{"formula": "AlGa₂ScO₆", "sg": "Cm, no. 8", "xc": "LDA", "unit cell dimension a [Å]": 12.21, "b lattice parameter [Å]": 3.035, "c lattice constant [Å]": 5.799, "mass density [g/cm^3]": 4.886, "mean nearest-neighbor separation [Å]": 1.852, "∠(a, c) of the conventional cell [deg]": 103.5}
{"formula": "potassium aluminium tetrafluoride (KAlF₄)", "sg": "I4̄m2, no. 119", "case": "(100) surface, film thickness 11.0 Å", "xc": "PBE", "surface energy σ [J m-2]": 0.16}